Computed values

We ran OFR2 on MgLa2Y in #99 and found that its near-Fermi-level density of states (DOS, window half-width ≈ 0.2 eV) is 1.295 states/eV per atom and its mean Fermi velocity ⟨v_F⟩ is 2.800 10⁵ m/s.